We ran r²SCAN on the recoil ejection of O from the surface of bare anatase TiO2(101) (kick along the outward normal to the O atom, which has 2 O-Ti bonds to the surface and is outermost, 1.16 nm² cell at 0 K) and found that its mean length of its O-Ti bonds to the surface (before the kick) is 1.84 Å, its Bader charge of the kicked O (before the kick) is -1.00 e and its mean Bader charge of the Ti bonded to it (before the kick) is 2.24 e.